When LiTlCoS2 (Cccm) is calculated with DFT-r2SCAN, the energy of formation is -0.76 eV/atom.
When Na2S3O10 (C2) is calculated with DFT-r2SCAN, the energy of formation is -1.56 eV/atom.
We ran r2SCAN+rVV10 on Cs2CdBr4 (Ama2) and found that its energy of formation is -1.61 eV/atom.
When Ca2Ir9B6 (P6/mmm) is calculated with DFT-r2SCAN, the energy of formation is -0.52 eV/atom.
We ran r2SCAN+rVV10 on MnGa2 (Cmmm) and found that its energy of formation is -0.13 eV/atom.
We ran DFT-r2SCAN on TiBeC (P63/mmc) and found that its energy of formation is -0.63 eV/atom.
We ran DFT-r2SCAN on K2P4O11 (Fdd2) and found that its energy of formation is -2.32 eV/atom.
We ran DFT-PBE on Th3SiAs2 (P4/nmm) and found that its energy of formation is -1.15 eV/atom.